Simulation summary

Task: estimate the r²SCAN result for MoNi2Pt2 (space group C2/m).
Answer: colour CIELAB (L*) 87, colour CIELAB (a*) -1, colour CIELAB (b*) 0.00 and colour CIELAB (C*) 1